We ran Boltzmann equation in r²SCAN on ilmenite-type magnesium titanate (temperature: 300) and found that its r2SCAN direction-averaged lattice thermal conductivity κ_L at 300 K is 12.1 W m-1 K-1, its lattice contribution to the thermal conductivity along the least conducting axis at 300 K, calculated by solving the BTE with the r²SCAN functional is 11.52 W m-1 K-1, its ratio of largest to smallest principal lattice thermal conductivity at 300 K from the phonon Boltzmann equation at the r²SCAN level is 1.07, its average phonon broadening relative to mode frequency at 300 K from the BTE with the r2SCAN functional is 1.8 % and its r2SCAN BTE coherent share of κ_lat at 300 K is 5 %. When it is measured, the thermal conductivity is 6.7 W/(m K) (ceramic, 298 K, 1.7% porosity).
We ran r²SCAN on KI5O12 [C2] and found that its r2SCAN high-frequency relative permittivity is 3.88.
When Be2Zn2P3 [R-3m] is calculated with r²SCAN, the line resistivity at 8 nm linewidth and 300 K (square cross-section, r2SCAN) is 34.3 uOhm cm.
We ran r²SCAN on RhBe6 [P-6m2] and found that its theoretical density is 4.26 g/cm³, its E_compound − E_competing phases is 46 meV atom⁻¹ and its N(E_F) is 0.18 per eV per atom.
We ran r²SCAN on LuAg2ScO4 [P2/m] and found that its static ε_r is 11.7.
We ran G0W0 from r²SCAN on CsKSn2P2 [P63/mmc] (start: r²SCAN) and found that its smallest direct quasiparticle gap from G0W0 on top of r2SCAN is 1.25 eV and its difference between the direct and fundamental band gaps (G0W0 from r2SCAN) is 0.00 eV.
When Rb2Zr5Se6S2 [P-3m1] is calculated with r²SCAN, the theoretical density is 5.32 g/cm³, the E_compound − E_competing phases is 118 meV atom⁻¹, the cohesive energy E_c is 4.97 eV atom⁻¹ and the N(E_F) is 0.48 per eV per atom.
We ran r²SCAN on OsSbS [P2_1/c] (remark: without LO-TO splitting) and found that its highest phonon wavenumber at q = 0 (without LO–TO splitting) is 430 cm⁻¹.
When Sr2Pd2Cd [Immm] is calculated with r²SCAN, the resistivity ρ at 300 K is 11.6 uOhm cm.
When BaAgBi [P6_3/mmc] is calculated with HSE, the theoretical bandgap is 0.00 eV.
We ran r²SCAN on Lu2Y2ThIn3 [Cmcm] and found that its majority-minus-minority spin polarisation of the current is 2 %, its smallest principal plasma frequency is 1.57 eV, its largest plasma energy ħω_p along any direction is 2.06 eV, its resistivity–MFP product is 34.5 10⁻¹⁶ Ω m², its resistivity times electron mean free path along the axis where the product is smallest is 27.4 10⁻¹⁶ Ω m² and its worst-axis ρλ product is 43.8 10⁻¹⁶ Ω m².
When Na2Ca(CO3)2 [P1] is calculated with r²SCAN, the magnetization M is 0.00 Bohr magnetons per atom.
We ran r²SCAN+rVV10 on AcTe2 [P4/nmm] and found that its heat of formation is -1.68 eV atom⁻¹.
We ran PET-OMat, quasi-harmonic to first order (on a structure that the potential relaxed and DFT didn't) on HfTi2N [Cmmm] and found that its α_L (directional avg., 300 K, ML potential) is 7.3 10⁻⁶/K, its mean linear thermal expansion coefficient from 300 to 1000 K predicted by a machine-learning potential is 8.1 10⁻⁶/K, its Grüneisen parameter γ at 300 K (MLIP) is 1.30, its linear thermal expansion coefficient along the a axis at 300 K from a machine-learning potential is 6.8 10⁻⁶/K, its coefficient of thermal expansion in the b direction at 300 K calculated with a machine learning interatomic potential is 11.2 10⁻⁶/K and its linear thermal expansion coefficient α_c at 300 K calculated with a machine learning interatomic potential is 3.8 10⁻⁶/K.
When La2Cd3In [Pmm2] (no spin) is calculated with r²SCAN, the volume is 27.9 Å3/atom.
We ran r²SCAN+rVV10 on Cu2Ga4Te7 [C2] and found that its theoretical density is 5.83 g/cm³, its E_compound − E_competing phases is -2 meV atom⁻¹ and its cohesive energy E_c is 3.27 eV atom⁻¹. Experiment gives Cu2Ga4Te7 (sphalerite, F-43m) a density of 5.84 g/cm³ (experimental, not X-ray).
When stishovite (silica) (element: Si, hole: whole) is calculated with r²SCAN, the first peak position above the first inflection point is 0.6 eV.
When HgZnS2 [I-42d] is calculated with r²SCAN+rVV10, the theoretical density is 6.18 g/cm³, the E_compound − E_competing phases is 25 meV atom⁻¹ and the cohesive energy E_c is 2.73 eV atom⁻¹.
We ran r²SCAN+rVV10 on Cs2KSb [P6_3/mmc] and found that its heat of formation is -0.57 eV atom⁻¹.
When Pd3Sb [Cmcm] (no spin) is calculated with r²SCAN, the heat of formation is -0.40 eV atom⁻¹.
When Pa3Ir [I-42m] (no spin) is calculated with r²SCAN, the theoretical density is 15.96 g/cm³, the cohesive energy E_c is 7.01 eV atom⁻¹ and the N(E_F) is 1.547 per eV per atom.
We ran r²SCAN on HgInAlS4 [I-4] and found that its volume is 24.8 Å3/atom.
When CuAuSn2 [P-3m1] is calculated with r²SCAN, the theoretical bandgap is 0.00 eV.
When IrTe2 [P-3m1] is calculated with GGA-PBE, the heat of formation is -0.25 eV atom⁻¹.